Task: estimate the r2SCAN result for a Nb dopant on a Ti site (12-fold site) in trigonal Ti2As (P31m, #157) (1 out of 18).
Answer: density of states within about 0.4 eV of the Fermi level 0.887 states/eV per atom